DFT results

According to r2SCAN with semicore states, a Ga atom (bonded to 5 O at 1.87 to 1.98 Å) in amorphous Ga-Zn oxide (Ga:Zn = 2:1) (defect-free, quenched sample 7) (remark: such values missed their lab check; a learned potential made the glass) has a ⁷¹Ga quadrupole coupling constant (C_Q) of -8.2 MHz. According to LAK on r2SCAN geometries, a Ga atom (bonded to 4 O; 3.30 Å from the defect) at interstitial H (charge -1; as H on metal; nearest metals Ga at 1.6 Å, Ga at 2.3 Å, Ga at 2.4 Å, Ga at 2.9 Å and In at 3.2 Å) in In-Ga-O in the amorphous phase (In:Ga at. ratio 1:5) (remark: such values missed their lab check; a learned potential made the glass; usually not the lowest form at this charge) has a ⁷¹Ga quadrupole coupling constant (C_Q) of 15.5 MHz.